Computed values

DFT (r2SCAN) gives rhombohedral MnRhSe<sub>3</sub>Tl (space group R3m, No. 160) an energy gain ΔE of the lowest spin order identified, collinear or noncollinear, vs. the candidate's own order of 18.6 meV per magnetic atom, an energy gain of noncollinear order at fixed geometry of 15.1 meV per magnetic atom, an angle between the nearest non-collinear spins of 120 degrees, an energy lowering from the most stable collinear to a non-collinear spin structure of 13.9 meV per magnetic atom, a stabilisation energy of non-coplanar magnetic order with respect to the lowest-energy planar or collinear order of 0.0 meV per magnetic atom and an E<sub>FM</sub> − E<sub>min</sub> (minimum over collinear and non-collinear orders) of 143 meV per magnetic atom.